[BEEF-vdW] L21 ZrPd2Sn (remark: without LO-TO splitting): highest-frequency Γ mode without LO–TO splitting = 153 cm^-1